Calculated properties

Within AM05, Ca3 Ge4 Ru4 (I-43m) is found to have an average DOS within approximately ±0.4 eV of the Fermi level of 0.543 states/eV per atom.

Mo1 Pt7 (I4/mmm) was studied in optB88-vdW, where its average DOS within approximately ±0.4 eV of the Fermi level equals 1.137 states/eV per atom.

Within MACE-MPA-0+D3(BJ) (machine-learned potential), In2S2Se (R-3m) is found to have a lowest ω_opt(Γ) (< 0 if imaginary) of 15.63 cm-1.

A neutral Pt-site vacancy (site 3 of 3) in Ag1 Pt5 Zn6 (Cmmm) (supercell of 36 atoms) was studied in HSE, where its average DOS within approximately ±0.4 eV of the Fermi level equals 0.184 states/eV per atom.

Within r²SCAN, Fe2Pd5 (C2/c) is found to have an average DOS within approximately ±0.4 eV of the Fermi level of 0.680 states/eV per atom, a spin polarization near EF of -62.45 % and a highest spin moment of any atom of 3.399 μ_B.

In the lab, Cu3 Ge1 (ε1, orthorhombic, Pmmn) shows a work function of 4.47 eV (film, epitaxial on c-plane sapphire, average, calibrated against HOPG, KPFM). Within HSE, a (100)-oriented Cu3 Ge1 surface (I4/mmm) (film 7.3 angstroms in thickness) is found to have a work function of 4.48 eV.

Within PET-MAD-S 1.6+D3(BJ) (machine-learned potential), an atomically thin sheet of Re1 S1 Te1 (P-1) (1L nanosheet) is found to have a cleavage energy Ecl of 0.34 J/m².

a (11-20)-oriented Ga2 Ge2 La1 surface (P-3m1) (film 6.6 angstroms in thickness) was studied in DFT-LDA, where its work function equals 3.85 eV.